Compound & Space group & Functional & Result \\
\hline
Sr2Rh2Sn3 & C2/m & r2SCAN meta-GGA & reflectance (450 nm) 45 %; reflectance (550 nm) 45 %; reflectance (633 nm) 45 %; reflectance (650 nm) 46 % \\
triclinic C$_{17}$H$_{17}$BrO$_4$ & P-1, triclinic & r2SCAN+rVV10 & mean Bader basin volume (C) 9.7 Å³; mean Bader basin volume (H) 6.6 Å³; mean Bader basin volume (O) 15.4 Å³; mean Bader basin volume (Br) 36.4 Å³ \\
tetragonal Ca$_2$Ge$_3$MnNi$_4$ & P-4m2, tetragonal & r2SCAN meta-GGA & states at the Fermi level 0.50 per eV per atom \\
monoclinic C$_7$H$_3$N$_2$O$_6$Rb & C2/c, monoclinic & r2SCAN+rVV10 & energy above hull 508 meV/atom; cohesive energy 5.08 eV/atom; density 2.17 g/cm³ \\
cubic PdRhScY & F-43m, cubic & r2SCAN meta-GGA & plasma frequency 5.75 eV; rms Fermi velocity 6.63 ×10⁵ m/s; resistivity times mean free path 10.2 ×10⁻¹⁶ Ω m² \\
tetragonal Au$_2$BaCa & P4/mmm, tetragonal & r2SCAN meta-GGA & quadrupole coupling size (Ca) 2.57 MHz; highest NQR line (Ca) 0.550 MHz \\
tetragonal Ta$_5$VW$_2$ & I4/mmm, tetragonal & r2SCAN meta-GGA & states at the Fermi level 0.97 per eV per atom \\
BiO(IO3) & Pca21 & r2SCAN+rVV10 & electrons per atom (filled shells, O 2p) 4.9; band centre from the valence band top (filled shells, O 2p) -2.61 eV \\
triclinic C$_4$H$_5$ON$_2$I & P-1, triclinic & r2SCAN+rVV10 & mean Bader charge (C) 0.36 e; mean Bader charge (H) 0.22 e; mean Bader charge (O) -0.81 e; mean Bader charge (N) -0.97 e; mean Bader charge (I) 0.21 e \\
tetragonal AlCo$_4$Ti$_5$ & P4/mmm, tetragonal & r2SCAN meta-GGA & shear modulus 81.5 GPa; Young's modulus 207 GPa; Poisson ratio 0.27; density 6.00 g/cm³; hydrostatic bulk modulus 150 GPa; universal anisotropy index 0.21 \\
Ti2Ir2In & P4/mbm & r2SCAN meta-GGA & electrons per atom (filled shells, Ti 3d) 2.8; band centre from the Fermi level (filled shells, Ti 3d) -2.33 eV; electrons per atom (filled shells, Ir 5d) 8.0; band centre from the Fermi level (filled shells, Ir 5d) -3.07 eV; electrons per atom (filled shells, In 5s) 1.2; band centre from the Fermi level (filled shells, In 5s) -6.29 eV \\
AlTi2V2N3 & P63/mmc & r2SCAN meta-GGA & states at the Fermi level per eV per atom of its element (Al 3p) 0.12; states at the Fermi level per eV per atom of its element (Ti 3d) 0.36; states at the Fermi level per eV per atom of its element (V 3d) 0.45; states at the Fermi level per eV per atom of its element (N 2p) 0.064 \\